Simulation summary

Task: estimate the r2SCAN+rVV10 result for Ba-doped tetragonal (P42/nmc) HfO2 with Ba on 3.12% of cation sites and compensating vacancies on 1.56% of O sites (coherent with the (001) plane of the polar phase at +2% biaxial strain, in its own most stable orientation, one SQS supercell (Hf31BaO63)) (remark: this method missed its lab check; the tetragonal cell is distorted, and is tetragonal only on average).
Answer: mean static dielectric constant at fixed strain 36.1, zero-frequency out-of-plane permittivity, strain-clamped, with in-plane fourfold axis 33.2, smallest eigenvalue of the static ε_r tensor at zero strain change 23.9, intermediate principal component of the static permittivity tensor (clamped) 30.7 and highest principal static k value at fixed strain 53.7

Q: What does r2SCAN+rVV10 give for the reaction SiMe2(NMe2)2 → SiMe2(NMe2)* + NMe2* (SiMe2(NMe2)2 = bis(dimethylamino)dimethylsilane) on amorphous Ta2O5 with 4.7 OH per nm² (1.27 nm² cell) (remark: one patch of a glass that a learned potential made; the slab has a lower form)?
A: The d_Si-O (new bond, product state) is 1.73 Å and the d_N-Ta (new bond, product state) is 1.98 Å.